With DFT-r2SCAN, we obtain for tetragonal Ta2FeCoIr2Zn2 [P-4m2, no. 115] a volume of 14.1 A^3/atom.
Calculations on tetragonal CaSn3Te4 [I4/mmm, no. 139] with r2SCAN+rVV10 yield a theoretical smallest direct gap of 0.26 eV and a theoretical E_gap with SO coupling of 0.00 eV.
With r2SCAN+rVV10, we obtain for CsCuUS4 [P21/m] a Cu quadrupolar coupling magnitude of 23.9 MHz and a highest-frequency Cu NQR line of 13.0 MHz.
Calculations on tetragonal YbPdAuSi2 [I-4m2, no. 119] with DFT-r2SCAN yield a g(EF) of 0.60 per eV per atom.
With DFT-r2SCAN, we obtain for orthorhombic Ba3Pd3In [Cmcm, no. 63] a bare Drude plasma energy of 2.20 eV, a lowest unscreened intraband plasma energy over electric-field directions of 1.72 eV, an energy of the lowest-lying plasmon of 9.11 eV, a Q_LSP (−ε′/ε″) at 633 nm of 0.16, an αs (opaque sample) of 47 % and a visible light transmission (VLT) through a 10 nm film of 40 %.
With r2SCAN+rVV10, we obtain for monoclinic CrPTeS3 [C2/m, no. 12] a mean Bader effective charge QB of Cr of 1.28 e, a mean Bader effective charge QB of P of 1.13 e, a mean Bader effective charge QB of Te of -0.15 e and a mean Bader effective charge QB of S of -0.75 e.
With DFT-HSE06, we obtain for tetragonal PbAu2F8 [I422, no. 97] a theoretical smallest direct gap of 4.20 eV, a theoretical E_gap with SO coupling of 3.59 eV and a theoretical Eg^dir (with SOC) of 4.04 eV.
With r2SCAN+rVV10, we obtain for monoclinic Sr3Al2Bi4 [C2/c, no. 15] an Al–Bi nearest-neighbor distance of 2.74 angstrom and a Sr–Bi nearest-neighbor distance of 3.29 angstrom.